Computed values

1. Sc2SbSe (space group R-3m): GGA-PBEsol volume per atom 22.0 Å3/atom
2. ZnPt₂Rh (space group Cmmm), -1.5% biaxial strain in the (001) plane: r²SCAN lowest zone-center optical phonon frequency (negative if imaginary) 70.33 cm⁻¹
3. Ca2MoCuN2 (space group Pmmm): PBEsol+SOC magnetic moment per atom 0.31 μ_B/atom
4. SnPbZnMgTe₄ (space group P2/m): SevenNet-l3i5 (machine-learned potential) volume per atom 29.8 Å3/atom
5. ZnBeGeSiAs₄ (space group I4̄): GGA-PBEsol electron band mass 0.30 m_0
6. SnIrTiLi (space group F4̄3m): AM05 compression modulus 158 GPa
7. AgLuYO₂ (space group I4mm): GGA-PBEsol lowest zone-center optical phonon frequency (negative if imaginary) 69.44 cm⁻¹
8. BeZnHgTe3 (space group Cc): r²SCAN electron band mass 0.12 m_0
9. BeCd2Zn2Se5 (space group Imm2): r²SCANh calculated minimum direct band gap 2.195 eV
10. ZnBe₂HgS₂Se₂ (space group Cmm2): HSE ΔEf -0.75 eV per atom
11. Bi₂SnZn (space group R3m): LDA volume per atom 32.6 Å3/atom
12. TaLaMg₂O₆ (space group P2₁/c): GGA-PBEsol (remark: doubtful) hole conductivity effective mass (directional harmonic mean) 0.970 m_0